O5 V1 Y2 (space group C2/c)
functional: r²SCAN+DMFT on the frontier bands at 600 K, paramagnetic
frontier-band DMFT gap in the paramagnetic phase: 2.7 eV
long-lived local moment from DMFT on the frontier bands: 1 μB

Fe8 Sc1 Ta2 Zr1 (space group P3m1)
functional: r2SCAN meta-GGA
density ρ: 9.27 g cm⁻³
atomisation energy per atom: 5.37 eV atom⁻¹
total DOS at the Fermi energy: 0.587 per eV per atom